DFT results

Crystal; System; Method; Remark; BE(O 1s) relative to E_vac of the surface prior to adsorption (single-line experimental calibration) [eV]; EB(O 1s) − EB(substrate O 1s) [eV]
α-cristobalite SiO2(101) with 4.9 single silanols per nm²; "surface O atom (bonded to Si, and to Zr of the adsorbate; 0.3 Å below the adsorbate-free surface's top heavy atom) beside the adsorbed product of the step O-Zr(C5H5)(NMe2)2* → O-ZrH(C5H5)(NMe2)* + MeN=CH2 (earlier: ZrCp(NMe2)3 binds at O-H and loses NMe2 as HNMe2), coverage 0.61 per nm²"; HSE06 ΔSCF on r2SCAN+rVV10 geometries; "its lab check passed, but had no case like this; the product may have lower forms"; 536.68; -1.27